Relaxed structures from a DFT study of Ni on In's site at the perfect screw dislocation in InP (F-43m)

They can include metastable forms and reference structures, such as a clean host or a free molecule. Learned potentials proposed many of the starting structures, and made any amorphous part.

The defect in the dipole's cell (In287NiP288, net moment 1 μB), relaxed in r2SCAN:
576
Lattice="22.1075 -20.4519 2.0873 21.4886 20.4519 -2.0897 0 0 16.707" pbc="T T T"
In 31.323 10.638 -1.021
P 14.394 9.728 -0.794
P 28.899 9.838 -0.795
In 14.389 7.172 -0.703
P 26.496 6.425 -0.606
P 21.646 9.806 -0.564
In 16.802 10.594 -0.631
In 24.057 10.676 -0.609
P 16.796 13.149 -0.593
In 26.458 14.106 -0.633
P 19.251 6.377 -0.541
In 21.659 7.248 -0.521
P 24.046 13.235 -0.533
In 19.199 14.022 -0.5
In 19.283 3.824 -0.385
P 19.171 16.576 -0.335
In 21.57 17.459 -0.316
In 42.362 0.416 0.033
P 21.489 20.006 -0.019
In 6.016 0.497 0.108
In 31.341 0.459 0.176
In 14.702 -3.075 0.411
P 5.915 3.037 0.415
In 29.32 -2.92 0.481
In 37.394 3.728 0.453
P 34.994 2.792 0.631
P 12.349 -4.047 0.739
In 8.324 3.851 0.677
P 31.646 -7.199 0.848
In 12.286 -6.566 0.82
P 8.329 6.419 0.78
In 32.557 7.217 0.918
P 10.749 9.785 1.014
P 32.553 9.782 1.029
P 33.916 -3.66 1.134
In 10.746 7.219 1.128
P 9.838 -7.253 1.186
In 34.017 -6.26 1.208
P 30.125 6.456 1.235
In 13.164 10.618 1.241
In 30.147 3.912 1.29
In 27.694 10.695 1.326
P 13.231 2.891 1.378
P 15.614 6.342 1.422
P 27.693 13.26 1.419
P 11.149 -0.614 1.521
In 18.024 7.205 1.531
In 25.285 7.278 1.487
P 18.015 9.762 1.474
P 25.278 9.838 1.467
In 20.423 10.633 1.527
In 15.568 14.005 1.479
P 4.936 -3.786 1.649
In 7.336 -2.879 1.567
P 27.754 2.997 1.613
In 15.627 3.783 1.582
P 22.876 6.406 1.573
P 20.41 13.19 1.588
In 22.817 14.062 1.576
In 36.359 -3.055 1.665
P 20.498 2.968 1.734
In 22.899 3.849 1.724
P 22.779 16.616 1.756
P 36.242 -0.497 1.995
P 25.356 -0.425 2.045
In 13.459 0.382 2.001
In 27.734 0.434 1.963
P 18.205 -0.463 2.108
In 20.599 0.423 2.053
In 38.676 0.378 2.1
In 2.378 0.454 2.087
P 7.232 -0.357 2.174
P 20.801 -17.488 2.407
In 23.203 -16.6 2.414
P 23.15 -3.834 2.37
In 18.292 -3.013 2.381
In 25.568 -2.958 2.413
P 15.891 -3.893 2.524
P 38.642 2.919 2.508
In 4.715 3.876 2.521
P 23.181 -14.045 2.564
In 18.324 -13.267 2.606
In 25.589 -13.175 2.643
In 20.739 -9.825 2.611
P 20.739 -7.264 2.553
In 23.148 -6.388 2.559
P 15.913 -14.153 2.712
P 18.33 -10.704 2.666
P 25.592 -10.614 2.669
P 28.012 -7.18 2.717
In 15.897 -6.449 2.664
P 30.494 -3.762 2.714
In 11.036 -3.021 2.699
In 28.001 -9.739 2.811
P 9.552 3.125 2.837
In 33.788 3.76 2.823
In 13.487 -9.862 2.886
P 13.492 -7.305 2.922
In 30.436 -6.335 2.899
P 33.786 6.332 2.951
In 9.481 0.589 3.088
In 31.308 0.568 3.127
In 31.332 10.663 3.155
P 35.267 -7.274 3.276
In 8.625 -6.334 3.32
P 11.982 6.35 3.268
In 32.894 -3.021 3.45
P 31.356 3.104 3.373
In 11.987 3.778 3.39
In 28.916 7.271 3.369
P 14.372 9.777 3.381
P 28.912 9.835 3.386
P 8.659 -3.759 3.519
In 14.389 7.211 3.473
In 16.79 10.61 3.546
In 26.453 14.095 3.539
P 19.241 6.36 3.638
P 26.503 6.426 3.564
P 21.641 9.797 3.615
In 24.052 10.666 3.569
P 16.779 13.168 3.583
P 24.042 13.225 3.645
P 37.663 -3.894 3.709
P 16.852 2.925 3.72
In 26.53 3.869 3.687
In 21.649 7.238 3.655
In 19.187 14.035 3.68
In 3.693 -2.953 3.785
In 40.061 -3.017 3.848
P 24.127 2.997 3.82
In 19.263 3.802 3.796
P 19.15 16.591 3.852
In 21.553 17.47 3.871
P 29.052 -0.36 4.047
P 39.991 -0.468 4.121
P 21.82 -0.444 4.149
In 16.897 0.386 4.133
In 24.2 0.45 4.127
P 14.459 -0.487 4.247
P 3.528 -0.418 4.167
In 35.258 0.384 4.233
In 42.382 0.419 4.169
P 21.453 20.018 4.173
In 5.901 0.454 4.25
In 21.924 -2.99 4.441
P 24.422 -17.452 4.482
In 19.563 -16.652 4.517
P 19.519 -3.871 4.471
In 19.528 -6.425 4.639
P 26.763 -3.786 4.571
In 14.638 -3.033 4.586
P 5.94 3.017 4.595
In 37.426 3.78 4.649
P 19.55 -14.093 4.679
P 26.801 -14.021 4.737
In 21.958 -13.213 4.658
P 21.957 -10.653 4.703
In 24.368 -9.78 4.743
P 17.123 -7.301 4.735
P 24.366 -7.22 4.67
In 29.163 -2.877 4.657
P 32.96 -0.63 4.701
In 14.711 -13.286 4.836
In 17.122 -9.858 4.768
In 26.777 -6.344 4.77
P 35.029 2.894 4.847
In 29.209 -13.17 4.923
P 14.718 -10.73 4.928
P 29.209 -10.615 4.916
P 12.196 -3.779 4.888
In 8.324 3.963 4.9
P 31.639 -7.25 5.035
In 12.232 -6.373 4.988
P 8.314 6.495 4.972
In 32.55 7.209 5.086
In 31.629 -9.806 5.151
P 10.749 9.791 5.198
P 32.551 9.775 5.198
In 10.752 7.229 5.305
P 9.834 -7.22 5.366
In 34.086 -6.557 5.398
P 30.133 6.409 5.432
P 34.143 -4.04 5.468
In 30.133 3.841 5.531
In 13.167 10.601 5.47
In 27.685 10.692 5.494
P 13.213 2.83 5.589
P 15.601 6.33 5.594
P 18.007 9.762 5.646
P 25.275 9.825 5.641
P 27.677 13.249 5.596
In 7.355 -2.926 5.721
P 22.874 6.401 5.745
In 18.014 7.199 5.707
In 25.283 7.265 5.661
In 20.419 10.634 5.702
In 15.57 13.995 5.678
P 4.939 -3.803 5.824
In 36.49 -3.077 5.829
P 27.722 3.035 5.799
In 15.611 3.76 5.769
P 20.405 13.195 5.763
In 22.817 14.068 5.751
P 20.503 2.963 5.904
In 22.905 3.846 5.891
P 22.777 16.624 5.934
In 9.456 0.55 6.042
In 27.83 0.497 6.107
P 18.201 -0.478 6.202
P 36.565 -0.535 6.191
P 25.428 -0.397 6.231
In 20.586 0.415 6.189
P 7.115 -0.418 6.303
In 38.895 0.401 6.279
In 2.361 0.453 6.3
In 13.356 0.346 6.433
In 18.284 -3.023 6.536
P 20.8 -17.488 6.576
In 23.2 -16.607 6.583
P 23.126 -3.827 6.568
In 25.527 -2.935 6.617
P 23.181 -14.051 6.737
P 20.738 -7.258 6.739
In 23.147 -6.383 6.742
P 15.884 -3.908 6.654
P 38.686 2.929 6.679
In 4.71 3.874 6.673
In 18.336 -13.247 6.786
In 25.588 -13.178 6.82
P 25.583 -10.621 6.844
In 20.742 -9.816 6.793
In 15.895 -6.463 6.822
P 30.411 -3.8 6.841
P 15.929 -14.114 6.904
P 18.334 -10.688 6.852
P 27.989 -7.208 6.886
In 13.483 -9.866 7.02
In 27.995 -9.766 6.981
P 13.481 -7.307 7.017
P 32.951 -0.617 6.963
P 9.54 2.986 6.968
In 33.743 3.78 7.03
In 30.403 -6.358 7.061
In 11.042 -3.13 7.13
P 33.771 6.348 7.135
In 31.325 10.641 7.331
In 32.836 -3.13 7.439
P 11.967 6.342 7.442
In 8.605 -6.356 7.51
In 11.939 3.776 7.543
In 28.9 7.291 7.524
P 35.266 -7.296 7.565
P 11.15 -0.613 7.61
P 31.345 2.985 7.6
P 14.381 9.744 7.578
P 28.9 9.843 7.556
P 8.611 -3.797 7.732
P 26.497 6.427 7.746
In 14.385 7.182 7.657
In 16.794 10.597 7.73
In 24.059 10.673 7.742
In 26.459 14.102 7.719
P 19.253 6.375 7.81
In 21.661 7.245 7.83
P 21.648 9.803 7.787
P 16.78 13.155 7.774
P 24.046 13.232 7.819
P 37.653 -3.905 7.947
P 16.887 2.937 7.898
In 26.515 3.871 7.898
In 19.187 14.027 7.863
In 3.698 -2.941 7.959
P 24.112 3.001 8.001
In 19.286 3.822 7.967
In 40.048 -3.022 8.054
P 19.132 16.58 8.052
In 21.543 17.458 8.055
In 35.147 0.34 8.152
P 3.61 -0.401 8.346
P 21.778 -0.436 8.32
P 28.925 -0.414 8.268
In 17.105 0.407 8.304
In 24.173 0.452 8.276
P 21.479 20.006 8.342
P 14.773 -0.532 8.398
P 39.982 -0.477 8.387
In 42.365 0.419 8.388
In 6.013 0.495 8.464
In 31.267 0.549 8.535
In 21.894 -2.981 8.627
P 24.414 -17.449 8.66
In 19.591 -16.632 8.696
P 19.49 -3.863 8.652
P 26.752 -3.802 8.749
In 21.969 -13.208 8.833
P 24.363 -7.225 8.849
In 19.514 -6.419 8.818
In 14.707 -3.074 8.763
In 29.16 -2.921 8.849
P 5.914 3.035 8.771
In 37.412 3.751 8.803
P 19.563 -14.08 8.855
P 26.803 -14.02 8.915
P 21.961 -10.652 8.879
In 17.109 -9.849 8.949
In 24.369 -9.782 8.922
P 17.105 -7.289 8.916
In 26.771 -6.355 8.945
In 14.698 -13.259 9.017
P 35.013 2.828 8.983
In 8.323 3.849 9.032
In 29.205 -13.148 9.134
P 14.692 -10.694 9.106
P 29.211 -10.594 9.105
P 12.353 -4.046 9.091
P 8.327 6.416 9.136
P 31.625 -7.219 9.206
In 12.289 -6.565 9.172
In 31.636 -9.785 9.332
In 32.558 7.228 9.274
P 10.744 9.781 9.372
P 32.555 9.791 9.384
P 9.841 -7.251 9.538
In 10.745 7.214 9.485
In 34.016 -6.364 9.593
P 30.12 6.494 9.601
In 13.152 10.624 9.628
P 33.972 -3.777 9.705
P 13.231 2.891 9.731
In 30.13 3.96 9.667
In 27.697 10.695 9.679
P 15.614 6.343 9.775
In 25.287 7.279 9.841
P 18.017 9.761 9.826
P 25.281 9.837 9.819
P 27.696 13.259 9.771
In 15.553 14.008 9.849
In 7.335 -2.881 9.921
P 11.15 -0.614 9.873
In 15.628 3.782 9.934
P 22.878 6.405 9.925
In 18.026 7.202 9.883
In 20.425 10.631 9.879
P 20.41 13.188 9.94
In 22.817 14.059 9.928
P 4.935 -3.79 10.004
In 36.406 -3.031 10.014
P 27.746 3.019 9.976
P 20.5 2.966 10.088
In 22.901 3.848 10.079
P 22.774 16.613 10.111
P 36.235 -0.485 10.349
In 27.71 0.457 10.318
P 25.34 -0.417 10.409
In 13.46 0.382 10.355
In 20.601 0.421 10.41
In 2.372 0.452 10.444
P 18.207 -0.464 10.462
P 7.232 -0.358 10.529
In 38.672 0.386 10.453
P 23.122 -3.833 10.743
In 18.293 -3.014 10.737
P 20.805 -17.485 10.76
In 23.206 -16.599 10.767
In 25.529 -2.949 10.799
P 23.181 -14.044 10.918
P 20.735 -7.264 10.911
In 23.142 -6.387 10.918
P 15.892 -3.892 10.879
P 38.648 2.926 10.858
In 4.713 3.875 10.877
In 18.331 -13.259 10.96
In 25.588 -13.175 10.996
P 18.331 -10.698 11.021
P 25.589 -10.615 11.022
In 20.74 -9.822 10.967
In 15.899 -6.447 11.019
P 30.454 -3.754 11.03
P 15.92 -14.136 11.065
P 28.001 -7.18 11.068
In 11.038 -3.021 11.051
In 13.49 -9.857 11.24
In 27.996 -9.738 11.163
In 30.419 -6.324 11.248
P 9.551 3.123 11.192
In 33.792 3.767 11.178
P 13.494 -7.301 11.276
P 33.787 6.338 11.305
In 9.481 0.587 11.442
In 31.28 0.578 11.493
In 31.333 10.666 11.511
P 11.982 6.348 11.624
P 35.242 -7.257 11.699
In 8.628 -6.335 11.672
P 31.358 3.116 11.725
In 11.987 3.776 11.744
In 28.912 7.285 11.739
P 14.375 9.772 11.745
P 28.911 9.846 11.747
In 14.39 7.206 11.83
P 8.662 -3.76 11.87
In 32.809 -3.017 11.901
P 26.5 6.437 11.925
In 16.794 10.607 11.899
In 24.055 10.665 11.921
P 16.781 13.165 11.937
In 26.457 14.094 11.89
P 19.244 6.357 11.989
In 21.652 7.236 12.006
P 21.645 9.794 11.964
P 24.047 13.223 11.994
In 19.188 14.031 12.033
P 37.565 -3.892 12.131
In 3.69 -2.955 12.138
P 16.854 2.921 12.071
In 19.264 3.8 12.148
In 26.526 3.881 12.051
In 39.995 -3.019 12.241
P 24.125 3.005 12.18
P 19.138 16.587 12.207
In 21.545 17.469 12.222
P 29.035 -0.363 12.39
P 39.966 -0.468 12.485
P 3.527 -0.419 12.521
P 21.819 -0.44 12.511
In 16.898 0.384 12.487
In 42.367 0.415 12.529
In 24.198 0.459 12.492
P 21.45 20.016 12.525
P 14.459 -0.487 12.601
In 35.221 0.363 12.601
In 5.901 0.453 12.604
P 24.42 -17.453 12.838
P 19.514 -3.869 12.835
In 21.916 -2.986 12.813
In 19.569 -16.649 12.87
P 26.791 -3.774 12.934
In 14.638 -3.033 12.94
P 5.94 3.017 12.949
P 19.554 -14.09 13.033
In 21.962 -13.209 13.013
P 24.374 -7.213 13.025
In 19.528 -6.424 12.997
In 29.209 -2.878 13.032
In 37.424 3.774 12.998
P 26.799 -14.021 13.091
P 21.962 -10.649 13.058
In 17.124 -9.856 13.124
In 24.373 -9.773 13.098
P 17.123 -7.3 13.091
In 26.784 -6.331 13.126
P 32.917 -0.644 13.086
In 14.714 -13.282 13.19
P 12.196 -3.778 13.242
P 35.029 2.882 13.193
In 29.207 -13.17 13.278
P 14.719 -10.727 13.283
P 29.205 -10.614 13.268
In 12.233 -6.372 13.343
In 8.323 3.963 13.254
P 8.315 6.497 13.326
P 31.621 -7.255 13.379
In 32.55 7.206 13.443
In 31.623 -9.81 13.508
P 10.749 9.793 13.551
P 32.55 9.773 13.554
P 9.834 -7.217 13.722
In 10.753 7.231 13.66
In 34.03 -6.492 13.809
P 30.135 6.4 13.792
In 13.164 10.611 13.825
P 13.213 2.828 13.942
In 30.142 3.828 13.89
P 15.606 6.32 13.944
In 27.683 10.697 13.854
In 25.28 7.27 14.021
P 18.015 9.756 13.994
P 25.274 9.83 13.999
P 27.676 13.253 13.953
In 15.568 13.993 14.029
P 33.885 -3.959 14.059
In 7.36 -2.926 14.071
In 15.613 3.753 14.12
P 22.871 6.406 14.102
In 18.017 7.195 14.057
In 20.425 10.63 14.052
P 20.417 13.19 14.108
In 22.825 14.066 14.1
P 4.945 -3.804 14.171
P 27.727 3.035 14.155
In 22.901 3.852 14.249
In 36.339 -3.078 14.266
P 20.5 2.967 14.26
P 22.792 16.623 14.271
In 9.457 0.55 14.395
In 20.583 0.419 14.547
In 27.843 0.496 14.461
P 18.199 -0.478 14.558
P 36.527 -0.54 14.565
P 25.44 -0.395 14.59
In 38.867 0.395 14.645
P 7.117 -0.418 14.655
In 2.359 0.453 14.653
In 13.355 0.345 14.787
P 20.798 -17.49 14.932
In 23.199 -16.604 14.938
P 23.15 -3.82 14.929
In 18.277 -3.022 14.895
P 15.879 -3.908 15.01
In 25.561 -2.933 14.98
P 38.676 2.924 15.034
In 4.71 3.878 15.026
P 23.187 -14.045 15.092
In 18.337 -13.248 15.14
In 20.746 -9.813 15.147
P 20.745 -7.254 15.094
In 23.155 -6.377 15.098
P 30.695 -3.71 15.149
In 25.595 -13.164 15.175
P 18.337 -10.688 15.206
P 25.601 -10.603 15.197
P 28.032 -7.165 15.237
In 15.894 -6.463 15.177
P 15.929 -14.118 15.257
In 28.017 -9.734 15.335
P 32.94 -0.946 15.34
P 9.541 2.986 15.321
In 13.482 -9.868 15.376
P 13.48 -7.309 15.372
In 30.456 -6.287 15.414
In 33.749 3.765 15.378
In 11.041 -3.13 15.484
P 33.771 6.334 15.487
Ni 32.787 -3.144 15.831
P 11.968 6.341 15.795
P 35.262 -7.286 15.921
In 8.605 -6.355 15.865
P 31.372 2.91 15.931
In 11.939 3.775 15.896
In 28.901 7.285 15.88
P 11.149 -0.613 15.965
P 8.611 -3.796 16.085
P 37.632 -3.91 16.304
In 3.709 -2.94 16.304
P 16.885 2.936 16.253
In 26.517 3.867 16.251
In 40.032 -3.025 16.406
P 24.112 3.002 16.355
In 35.075 0.275 16.526
P 28.966 -0.426 16.612
In 24.178 0.453 16.628
P 39.978 -0.482 16.738
P 3.615 -0.4 16.695
P 21.782 -0.434 16.674
In 17.102 0.408 16.658
P 14.771 -0.533 16.752
P 24.413 -17.448 17.014
P 19.494 -3.861 17.005
In 21.9 -2.98 16.978
In 19.584 -16.636 17.051
P 26.866 -3.792 17.08
P 19.563 -14.083 17.209
In 21.97 -13.207 17.187
P 21.969 -10.649 17.232
P 24.384 -7.216 17.2
In 19.515 -6.418 17.171
P 26.806 -14.015 17.268
In 17.108 -9.852 17.303
In 24.379 -9.775 17.274
P 17.106 -7.29 17.27
In 26.797 -6.345 17.297
In 14.697 -13.267 17.372
In 29.208 -13.138 17.485
P 14.692 -10.7 17.46
P 29.221 -10.582 17.457
In 31.646 -9.766 17.684
